Calculated properties

As1 Ti1 V1(100) surface [P4/nmm, no. 129], film thickness 8.9 Å by SOGGA (remark: doubtful: it includes the strain energy of another functional's geometry) => specific surface energy 2.34 J/m2
Al2 Ti3 W3(10-10) surface [R32, no. 155], film thickness 8.2 Å by r2SCAN meta-GGA => specific surface energy 2.38 J/m2
As1 Au1 Bi1(001) surface [P2<sub>1</sub>3, no. 198], film thickness 6.6 Å by BLYP (remark: doubtful: it includes the strain energy of another functional's geometry) => specific surface energy 0.07 J/m2
Au4 Pd3 Sc2(100) surface [C2/m, no. 12], film thickness 8.6 Å by r2SCAN meta-GGA => specific surface energy 1.59 J/m2
Cd1 Mg1 Se2(010) surface [Cm, no. 8], film thickness 6.4 Å by PET-OMat-S+D3(BJ) (machine-learned potential) => specific surface energy 0.57 J/m2
AuAg2In [I-4m2], (100) surface, 6.3 Å film by HISS (remark: doubtful: it includes the strain energy of another functional's geometry) => specific surface energy 0.89 J/m2
Ag1 F1 Pb1 Se1(101) surface [P4/nmm, no. 129], film thickness 11.2 Å by HISS (remark: doubtful: it includes the strain energy of another functional's geometry) => specific surface energy 0.42 J/m2
Al5 Co1 Ni2 Ru2(110) surface [P4mm, no. 99], film thickness 6.2 Å by DFT (PBEsol) => specific surface energy 2.20 J/m2
ZnSnSbBi [R3m], (11-20) surface, 6.8 Å film by MACE-MPA-0 (machine-learned potential) => specific surface energy 0.27 J/m2
In5 N1 P2 Sb2(11-20) surface [R3m, no. 160], film thickness 4.2 Å by r2SCAN+SOC (remark: doubtful: it includes the strain energy of another functional's geometry) => specific surface energy 0.28 J/m2
Ta2AuAl [I4/mmm], (100) surface, 5.8 Å film by DFT (PBEsol) => specific surface energy 2.47 J/m2
Ir1 Sn1 Te4(010) surface [C2/m, no. 12], film thickness 8.2 Å by DFT-LDA (remark: doubtful: it includes the strain energy of another functional's geometry) => specific surface energy 0.76 J/m2
TlPO<sub>3</sub> (thallium metaphosphate) [P2<sub>1</sub>/c, no. 14], (001) surface, film thickness 6.0 Å by DFT (PBEsol) => specific surface energy 0.15 J/m2
Y4SnC2Bi [P-6m2], (11-20) surface, 3.6 Å film by HISS (remark: doubtful: it includes the strain energy of another functional's geometry) => specific surface energy 0.93 J/m2
Al2 As1 Ga1 Sb2(100) surface [I-4m2, no. 119], film thickness 8.5 Å by DFT (PBEsol) => specific surface energy 0.63 J/m2
Ag2 Pd1(001) surface [Pnma, no. 62], film thickness 9.1 Å by SevenNet-l3i5 (machine-learned potential) => specific surface energy 0.97 J/m2